First-principles data

* monoclinic HfMoSb4 in Cm, No. 8, (010) face, t_film = 5.4 Å: PBEsol calculated band gap 0.00 eV